r2SCAN meta-GGA run on TaCrGa intermetallic in Imma, #74 finished: average Bader volume per Ta atom = 17.1 Å3, average Bader volume per Cr atom = 12.5 Å3, average Bader volume per Ga atom = 14.9 Å3
r2SCAN meta-GGA run on YRh3Ge2 in P6/mmm finished: average Bader volume per Y atom = 15.8 Å3, average Bader volume per Rh atom = 18.8 Å3, average Bader volume per Ge atom = 14.2 Å3